| Formula | Space group | Theory | Minimum optical phonon frequency ω_min at the Γ point (imaginary modes negative) [cm^-1] |
|---|---|---|---|
| BaAu2P4 | I4/mmm | MACE-MPA-0 (machine-learned potential) | 41.96 |